Simulation summary

| formula | system | functional | remark | result |
|---|---|---|---|---|
| hydroxylated α-cristobalite SiO2(101) (single silanols, 4.9 OH/nm²) | band of the bend of OH bonded to Si (mixed with the motion of the slab's own bonds; the 2nd highest in wavenumber of 3 such; one mode per cell) at the reacting site before the step Hf-O-H* + HfCl4 → Hf-O-HfCl3* + HCl (earlier: HfCl4 binds at O-H and loses Cl as HCl, then H2O replaces the grafted group's Cl with OH, releasing HCl (three times)), 1.6 nm² cell | rev-vdW-DF2 | not checked against measurements | infrared band strength per cell for out-of-plane polarisation 3.4 km/mol |
| H-terminated Si(110) (apart from the reaction site) | band of the scissor of SiH2 bonded to C and Si (one mode per cell) at the reacting site after the step SiH3CH3(g) → SiH2CH3* + H* (at two bonded surface atoms (bare Si and bare Si)), 1.3 nm² cell | DFT-PBEsol | not checked against measurements; the product may have lower forms; rough, from few k-points | sum of the two in-plane components of the infrared intensity per cell 140 km/mol |